First-principles data

formula  case  theory  remark  O 1s core ionization energy (relative to the vacuum level of the surface with no adsorbate, calibrated using one experimental peak) [eV]  O 1s relative binding energy (substrate line set to zero) [eV]  initial-state component of the O 1s binding energy shift with respect to the substrate line [eV]  final-state (screening) contribution to the O 1s binding energy shift from the substrate line [eV]
α-cristobalite SiO₂(101) surface with 4.9 single silanol groups per nm²  surface O atom (bonded to H and Si, and to Hf of the adsorbate; level with the adsorbate-free surface's top heavy atom) beside the adsorbed product of the step O-Hf(NEtMe)3* + H2O2 → O-Hf(NEtMe)2(OOH)* + HNEtMe (earlier: Hf(NEtMe)4 binds at O-H and loses NEtMe as HNEtMe), adsorbate coverage of 0.61 per nm²  r2SCAN ΔSCF on r2SCAN+rVV10 geometries  its lab check passed, but had no case like this; the product may have lower forms  539.12  1.15  0.92  0.23